First-principles data

| Crystal | Case | Theory | Remark | Result |
|---|---|---|---|---|
| gaseous VO(OiPr)2 | name: diisopropoxooxovanadium | PBE0-D3(BJ)//ωB97X-D3(BJ) | not checked against measurements | vertical ionization energy 8.13 eV; adiabatic ionization energy (AIE) 7.80 eV; vertical electron affinity 0.64 eV; adiabatic electron affinity 1.24 eV; vertical detachment energy of the anion 1.78 eV |
| gaseous WF5(NHtBu) | name: (tert-butylamido)pentafluorotungsten | B2GP-PLYP-D3(BJ)//ωB97X-D3(BJ) | not checked against measurements | vertical ionization energy 10.44 eV; vertical electron affinity 2.04 eV; adiabatic electron affinity 2.51 eV; vertical detachment energy of the anion 2.94 eV |
| gaseous RhH(OAc)2 | name: bis(acetato)hydridorhodium | ωB97M-V//ωB97X-D3(BJ) | not checked against measurements | vertical ionization energy 9.28 eV; adiabatic ionization energy (AIE) 8.98 eV; vertical electron affinity 0.02 eV; adiabatic electron affinity 1.64 eV; vertical detachment energy of the anion 3.53 eV |
| gaseous AlMe(NMe2) | name: (dimethylamido)(methyl)aluminium | PBE0-D3(BJ)//ωB97X-D3(BJ) | not checked against measurements | vertical ionization energy 7.20 eV; adiabatic ionization energy (AIE) 6.32 eV; vertical electron affinity 0.57 eV; adiabatic electron affinity 0.90 eV; vertical detachment energy of the anion 1.14 eV |
| gaseous SiH3(OiPr) | name: isopropoxysilane | r²SCAN-D4//ωB97X-D3(BJ) | not checked against measurements | vertical ionization energy 9.80 eV; adiabatic ionization energy (AIE) 9.37 eV |
| gaseous MgI(NH2) | name: amidoiodomagnesium | r²SCAN-D4//ωB97X-D3(BJ) | not checked against measurements | vertical ionization energy 8.54 eV; adiabatic ionization energy (AIE) 8.55 eV; vertical electron affinity 0.28 eV; adiabatic electron affinity 0.89 eV; vertical detachment energy of the anion 1.56 eV |
| gaseous Hthd | name: 2,2,6,6-tetramethyl-3,5-heptanedione (enol) | r²SCAN-D4//ωB97X-D3(BJ) | this method's mean absolute error is over its lab check's limit | vertical ionization energy 8.56 eV |
| gaseous Ni(dmap) | name: (1-dimethylamino-2-propoxo)nickel | r²SCAN-D4//ωB97X-D3(BJ) | not checked against measurements | vertical ionization energy 6.31 eV; adiabatic ionization energy (AIE) 6.16 eV; vertical electron affinity 0.37 eV |
| gaseous SiH2(OSiH3) | name: dihydrido(siloxo)silicon | CCSD(T)//ωB97X-D3(BJ) | not checked against measurements | vertical ionization energy 8.25 eV; adiabatic ionization energy (AIE) 7.04 eV; vertical electron affinity 0.73 eV; adiabatic electron affinity 1.48 eV; vertical detachment energy of the anion 2.28 eV |
| gaseous BF(OH) | name: fluoro(hydroxo)boron | ωB97M-V//ωB97X-D3(BJ) | not checked against measurements | vertical ionization energy 9.20 eV; adiabatic ionization energy (AIE) 7.48 eV; vertical electron affinity 0.54 eV; adiabatic electron affinity 0.86 eV; vertical detachment energy of the anion 1.22 eV |
| gaseous FeCl3 | name: iron trichloride | ωB97M-V//ωB97X-D3(BJ) | not checked against measurements | vertical ionization energy 11.49 eV; vertical electron affinity 4.06 eV; adiabatic electron affinity 4.31 eV; vertical detachment energy of the anion 4.59 eV |
| gaseous AlH(NMe2) | name: (dimethylamido)hydridoaluminium | PBE0-D3(BJ)//ωB97X-D3(BJ) | not checked against measurements | vertical ionization energy 7.61 eV; adiabatic ionization energy (AIE) 6.76 eV; vertical electron affinity 0.59 eV; adiabatic electron affinity 0.98 eV; vertical detachment energy of the anion 1.23 eV |
| gaseous NHtBu | name: tert-butylaminyl radical | r²SCAN-D4//ωB97X-D3(BJ) | not checked against measurements | vertical ionization energy 9.60 eV; adiabatic ionization potential with rearrangement of the cation 5.04 eV; vertical electron affinity 0.47 eV; vertical detachment energy of the anion 0.70 eV |
| gaseous HfH(NMe2)3 | name: tris(dimethylamido)hydridohafnium | ωB97M-V//ωB97X-D3(BJ) | not checked against measurements | vertical ionization energy 8.10 eV; adiabatic ionization energy (AIE) 7.41 eV |
| gaseous Ga(O)H | name: hydridooxogallium | r²SCAN-D4//ωB97X-D3(BJ) | not checked against measurements | vertical ionization energy 10.11 eV; adiabatic ionization energy (AIE) 9.89 eV; adiabatic electron affinity 0.84 eV; vertical detachment energy of the anion 1.74 eV |
| gaseous Se(SH)2 | name: bis(sulfanyl)selenium | ωB97M-V//ωB97X-D3(BJ) | not checked against measurements | vertical ionization energy 9.37 eV; adiabatic ionization energy (AIE) 8.58 eV; adiabatic electron affinity 1.11 eV; vertical detachment energy of the anion 2.49 eV |
| gaseous B2Br4 | name: diboron tetrabromide | r²SCAN-D4//ωB97X-D3(BJ) | this method's mean absolute error is over its lab check's limit | vertical ionization energy 9.46 eV |
| gaseous Rh(SiH3)(CO)4 | name: tetracarbonyl(silyl)rhodium | B2GP-PLYP-D3(BJ)//ωB97X-D3(BJ) | not checked against measurements | vertical ionization energy 9.25 eV; adiabatic ionization energy (AIE) 8.31 eV; adiabatic electron affinity 0.90 eV; vertical detachment energy of the anion 1.78 eV |
| gaseous Sn(OMe)3 | name: trimethoxotin | CCSD(T)//ωB97X-D3(BJ) | not checked against measurements | vertical ionization energy 8.34 eV; adiabatic ionization energy (AIE) 7.52 eV; vertical electron affinity 2.36 eV; adiabatic electron affinity 3.15 eV; vertical detachment energy of the anion 3.79 eV |
| gaseous n-C3F7OCF=CF2 | name: perfluoro(propyl vinyl ether) | r²SCAN-D4//ωB97X-D3(BJ) | this method's mean absolute error is over its lab check's limit | vertical ionization energy 10.10 eV; adiabatic electron affinity 0.56 eV |
| gaseous CCl3O | name: trichloromethoxy radical | CCSD(T)//ωB97X-D3(BJ) | not checked against measurements | vertical ionization energy 11.53 eV; adiabatic ionisation energy (cation relaxes to weakly associated fragments) 8.15 eV; vertical electron affinity 3.80 eV; vertical detachment energy of the anion 5.60 eV |
| gaseous Ni(CO)4 | name: tetracarbonylnickel | PBE0-D3(BJ)//ωB97X-D3(BJ) | not checked against measurements; the double hybrid and the other functionals disagree | vertical ionization energy 8.58 eV |
| gaseous AlCl(NiPr2) | name: chloro(diisopropylamido)aluminium | r²SCAN-D4//ωB97X-D3(BJ) | not checked against measurements | vertical ionization energy 7.84 eV; adiabatic ionization energy (AIE) 6.25 eV; vertical electron affinity 1.05 eV; adiabatic electron affinity 1.53 eV; vertical detachment energy of the anion 1.97 eV |
| gaseous SeO(OH) | name: hydroxooxoselenium | B2GP-PLYP-D3(BJ)//ωB97X-D3(BJ) | not checked against measurements | vertical ionization energy 9.05 eV; adiabatic ionization energy (AIE) 8.93 eV; vertical electron affinity 1.03 eV; adiabatic electron affinity 1.41 eV; vertical detachment energy of the anion 1.66 eV |